With DD-PBE0 on HSE06 geometries, we obtain for a platinum dopant on a zinc site in zinc(II) oxide (charge +2, spin 1, about C3v symmetry, nucleus: Zn with 4 O at 1.94 to 2.02 Å, 3.36 Å from the atom with the most spin, mean of 6 alike) (remark: the ground state is unsure) a CQ(⁶⁷Zn) of 17.3 MHz and a net spin within the atom's Voronoi cell of 0.009 electrons.